Computed values

[DFT (PBEsol)] ordered GeSe₀.₆Te₀.₄ (C2/m), pressure: 1.5 GPa (remark: doubtful: the gap is so narrow that the bands may be crossed or inverted): computed E_g^dir = 0.073 eV
[HSE06 hybrid DFT] Rb₅AgO₂S (P4/mmm): computed E_g^dir = 2.568 eV
[DD-RSH-CAM] Mg2LaTaO6 (R-3), +2% uniaxial strain along [11-20]: computed E_g^dir = 7.001 eV
[evGW0@r2SCAN] ordered SnPbS₀.₅Se₁.₅ (P3m1), pressure: 1.5 GPa: computed E_g^dir = 0.969 eV